DFT results

Formula	Symmetry	Case	Functional	Electronic density of states near the Fermi level (within about 0.4 eV) [states/eV per atom]
MoTiSi	Ima2	Al atom occupying a Si lattice site (AlSi), 1 in every 8 substituted	DFT-r2SCAN	0.710
ordered InSb₀.₇₅As₀.₂₅	P3m1	Sn atom occupying an In lattice site (SnIn) (site 4 of 4), 1 in every 16 substituted	DFT-PBEsol	0.112
WTiSi₄	F222	Hf atom occupying a Ti lattice site (HfTi), 1 in every 6 substituted	DFT-PBEsol	0.342
ordered Sn₀.₁₂₅Ge₀.₈₇₅	P4̄3m	neutral Sn vacancy defect (VSn), 32-atom simulation cell	RPBE	0.260